Computed values

[DFT-r2SCAN] monoclinic ordered Ge0.75Si0.25 (P21/m, #11), -2% biaxial strain in the (001) plane: maximum first-shell Si–neighbour separation r_max = 2.403 Å, strain component in the direction normal to (001) = 0.850 %